First-principles data

r²SCAN gives the (100) tetragonal vanadium silicide V₅Si₄ surface [P4₁2₁2, No. 92] a surface energy of 2.11 J/m². r2SCAN+rVV10 gives rhombohedral strontium iridium silicide Sr₂IrSi [R3m, No. 160] a net magnetic moment of 0.00 μB per atom. r2SCAN+rVV10 predicts that the (0001) rhombohedral BiCuP₂S₆ surface [R3̄, No. 148] has an ionization potential of 6.29 eV. G0W0 with spin-orbit coupling predicts that monoclinic rubidium tellurite [C2/m, No. 12] has a calculated band gap of 6.25 eV. r2SCAN+rVV10 gives trigonal SrCdSbH [P3m1, No. 156] a density of 5.68 g/cm³, an energy above competing phases of -9 meV/atom and a cohesive energy of 2.77 eV/atom. r²SCAN predicts that monoclinic calcium gallium tin nitride Ca₂GaSnN [P2₁/m, No. 11] has a formation energy of -0.78 eV per atom. the study of adsorption in HSE06+D4 (starting from r2SCAN's structures) gives the (0001) surface of Zr2CoCuGe2 [P3m1] an adsorption energy of H by HSE06+D4 of -1.16 eV, an adsorption energy of N by HSE06+D4 of -4.14 eV and an adsorption energy of H less that of N by HSE06+D4 of 2.98 eV. r²SCAN predicts that the (131) orthorhombic intermetallic Pt₄AuZn surface [Cmmm, No. 65] (remark: on (131), nearest to Pt) has an energy of CH4's fragments side by side in r2SCAN of 0.34 eV. PBEsol predicts that hexagonal Cr₄₇C₄₈S [P6̄2m, No. 189] has a volume of 8.1 Å³ per atom. r²SCAN gives the (011̄2) rhombohedral indium telluride In₃Te₂ surface [R3̄m, No. 166] a surface energy of 0.29 J/m². HSE06+D3 gives RhW7S16 [P1] a volume of 17.0 Å³ per atom. r²SCAN gives cubic intermetallic W₃₁Sn [Fm3̄m, No. 225] a net magnetic moment of 0.00 μB per atom. r2SCAN+rVV10 predicts that NaAlI4 [Pnma] has a density of 3.90 g/cm³, an energy above competing phases of -29 meV/atom and a cohesive energy of 2.79 eV/atom. r²SCAN gives monoclinic BWO [C2/m, No. 12] a density-of-states mass of the electrons of 2.97 mₑ, a density-of-states mass of the holes of 5.53 mₑ, an electrons' least distance to the next band, among the states near their edge of 0.03 eV, an electron mass in the lightest direction of 1.27 mₑ, an electron mass in the heaviest direction of 8.35 mₑ and a distance from the electrons' edge to the other spin's of 0.00 eV. the study of a defect (r2SCAN, along one configuration coordinate) gives a Lu_Ge center in monoclinic Cu₂GeO₃ [Cc, No. 9] a width of the defect's emission band at half its height, at 300 K of 0.24 eV. rev-vdW-DF2 gives ZrGeTe4 [Cmc21] a calculated least direct gap of 0.27 eV. r²SCAN predicts that the (131) orthorhombic yttrium lead sulfide Y₄PbS₂ surface [Cmcm, No. 63] has a surface energy of 0.91 J/m². SCAN gives monoclinic barium silver telluride Ba₂Ag₂Te₃ [C2/m, No. 12] a density of 6.19 g/cm³. r²SCAN predicts that BeThN [Cmcm] has a net magnetic moment of 0.00 μB per atom. a learned potential, on slabs that it relaxed and DFT didn't gives monoclinic iron silicide FeSi₃ [P2₁/m, No. 11] a mean surface energy of the equilibrium shape, from slabs that a learned potential relaxed and DFT didn't of 1.82 J/m², a share of the equilibrium shape on its main form of face, from slabs that a learned potential relaxed and DFT didn't of 20 %, a flatness of the equilibrium shape, from slabs that a learned potential relaxed and DFT didn't of 1.01, an elongation of the equilibrium shape, from slabs that a learned potential relaxed and DFT didn't of 1.05 and a sphericity of the equilibrium shape, from slabs that a learned potential relaxed and DFT didn't of 0.96. r²SCAN gives monoclinic Bi₂Si₂O₇ [P2₁/c, No. 14] a net magnetic moment of 0.00 μB per atom. r2SCANh gives trigonal CoAs₂O₆ [P3̄1m, No. 162] a volume of 9.8 Å³ per atom. r²SCAN predicts that monoclinic yttrium iridium oxide YIrO₅ [C2/c, No. 15] has a density of 6.18 g/cm³, an energy above competing phases of 135 meV/atom, a cohesive energy of 5.32 eV/atom and a states at Fermi level of 0.43 per eV per atom. r2SCAN+rVV10 predicts that the (0001) surface of Gd2C [R-3m] has a work function of 3.59 eV.